We ran DFT-r2SCAN on tetragonal Ir₃Rh₂ (I4/mmm, No. 139) and found that its lattice constant a is 2.704 Å and its lattice constant c is 19.16 Å.